{"compound": "the reaction H2O* + Cl* → HCl* + OH* on Co/Si-terminated CoSi(100)", "method": "rev-vdW-DF2", "remark": "not checked against measurements", "reaction energy (each species adsorbed separately) [eV]": 0.53}
{"compound": "amorphous SiO2 surface bearing 4.1 OH groups per nm²", "system": "reaction O-H* + SiMe2(NMe2)2 → O-SiMe2(NMe2)* + HNMe2 (first ligand exchange), 1.45 nm² cell", "method": "rev-vdW-DF2//r2SCAN+rVV10", "remark": "not checked against measurements; one patch of a glass that a learned potential made; other bonds change too", "reaction energy (from the separated reactants to the separated products) [eV]": -0.92, "reaction energy (from the separated reactants to the adsorbed products, before desorption) [eV]": -1.69, "desorption energy of the gaseous product [eV]": 0.77}
{"compound": "bare ruthenium(0001)", "system": "reaction Hf(NMe2)4 → C8H23HfN4* + H* (by C-H scission; Hf(NMe2)4 = tetrakis(dimethylamido)hafnium) at a full inhibitor layer of C6H6 (bound by C6H6 → C6H6*; 2.5 per nm²), less one molecule per cell,, 1.57 nm² cell", "method": "rev-vdW-DF2//r2SCAN+rVV10", "remark": "not checked against measurements; no path to this product was searched; the inhibitors move aside, over an unknown barrier", "reaction energy (from the separated reactants to the adsorbed products) [eV]": -1.20}
{"compound": "the reaction Mo((CH3)3CN)2(N(CH3)2)2* + H* → Mo((CH3)3CN)2(N(CH3)2)* + HN(CH3)2* on Mo(110)", "method": "RPBE//rev-vdW-DF2", "remark": "this method puts whole depositions too far uphill", "reaction energy (each species adsorbed separately) [eV]": -0.67}
{"compound": "reaction Rh(hfac)(CO)2* + O* → Rh(CF3C(O)CC(CF3)O)(CO)2* + OH* on Rh(211)", "system": "hfac: hexafluoroacetylacetonate", "method": "optB88-vdW//rev-vdW-DF2", "remark": "this method puts whole depositions too far uphill", "reaction energy (each species adsorbed separately) [eV]": -0.21}
{"compound": "silicon (001)-2x1 passivated with hydrogen except at the sites involved", "system": "reaction F* + H* → HF(g) (recombinative desorption) at the two atoms of one dimer (Si-F and Ge-H), 2.36 nm² cell", "method": "rev-vdW-DF2//r2SCAN+rVV10", "remark": "not checked against measurements", "reaction energy (to the separated products) [eV]": 2.52, "reaction energy (to the adsorbed products, before desorption) [eV]": 2.24, "desorption energy of the gaseous product [eV]": 0.28}
{"compound": "SiFI3(ads) → SiFI2(ads) + I(ads) on Si-terminated IrSi(011) (axes b < a < c)", "method": "RPBE//rev-vdW-DF2", "remark": "not checked against measurements", "reaction energy (each species adsorbed separately) [eV]": -1.85}
{"compound": "surface reaction Ir(CH3C(O)CC(CH3)O)(CO)2* = Ir(CO)2* + CH3C(O)CC(CH3)O* at Ir(211)", "method": "optB88-vdW//rev-vdW-DF2", "remark": "this method puts whole depositions too far uphill", "reaction energy (each species adsorbed separately) [eV]": -0.62}
{"compound": "the reaction NH3* → NH2* + H* on Mo/N-terminated β-Mo2N(001)", "method": "rev-vdW-DF2", "remark": "not checked against measurements; the program warned about an electronic state", "reaction energy (each species adsorbed separately) [eV]": -0.25}
{"compound": "a-HfO2 with an OH site density of 6.7 sites/nm²", "system": "reaction O-H* + Hf(MeCp)2Me(OMe) → O-Hf(MeCp)2(OMe)* + CH4 (Hf(MeCp)2Me(OMe) = methoxo(methyl)bis(methylcyclopentadienyl)hafnium) at a full inhibitor layer of (dimethylamino)trimethylsilane (bound by SiMe3(NMe2) + H* → SiC3H9* + C2H7N; 2.5 per nm²), less one molecule per cell,, 1.19 nm² cell", "method": "HSE06-D3(BJ)//r2SCAN+rVV10", "remark": "not checked against measurements; a spectator ligand has slipped on or left its metal; one patch of a glass that a learned potential made; the separated products may be too high", "reaction energy (from the separated reactants to the separated products) [eV]": -1.26}
{"compound": "the reaction SiHBr3* → SiBr3* + H* on Si-terminated C54-TiSi2(111)", "method": "rev-vdW-DF2", "remark": "not checked against measurements", "reaction energy (each species adsorbed separately) [eV]": -0.88}
{"compound": "amorphous Al2O3 with 7.2 OH per nm²", "system": "reaction [C2H5O]* + Mo(NtBu)2(NMe2)2 → NMe2* + [C2H5O]Mo(NtBu)2(NMe2) (Mo(NtBu)2(NMe2)2 = bis(tert-butylimido)bis(dimethylamido)molybdenum) at a full inhibitor layer of ethanol (bound by EtOH + OH* → C2H5O* + H2O; 5.4 per nm²), 1.11 nm² cell", "method": "r2SCAN+rVV10", "remark": "not checked against measurements; in the adsorbed product the ligand only bridges to the surface; one patch of a glass that a learned potential made; the slab has a lower form", "reaction energy (from the separated reactants to the adsorbed products) [eV]": 0.62}
{"compound": "the reaction CH3NC(CH3)NCH* → CH3NC(CH3)N* + CH* on Ru/Si-terminated CsCl-type RuSi(110)", "method": "optB88-vdW//rev-vdW-DF2", "remark": "not checked against measurements", "reaction energy (each species adsorbed separately) [eV]": 0.11}
{"compound": "bare copper(111)", "system": "reaction [C2H3O2]* + HfCp(NMe2)3 → NMe2* + [C2H3O2]Hf(C5H5)(NMe2)2* (HfCp(NMe2)3 = (cyclopentadienyl)tris(dimethylamido)hafnium) at a full inhibitor layer of acetic acid (bound by AcOH → C2H3O2* + ½ H2; 6.7 per nm²), less one molecule per cell,, 1.48 nm² cell", "method": "rev-vdW-DF2//r2SCAN+rVV10", "remark": "not checked against measurements; other bonds change too", "reaction energy (from the separated reactants to the adsorbed products) [eV]": -0.13}